[DFT (PBE)] LiSbSe2 (P21/m): avg. NN distance (Se) = 2.615 angstrom
[PBE+D3(BJ)] NbSe2Br2 (No. 12): avg. NN distance (Se) = 2.301 angstrom
[DFT (LDA)] Ba2Se3S (No. 7): avg. NN distance (Se) = 2.382 angstrom, avg. NN distance (S) = 2.299 angstrom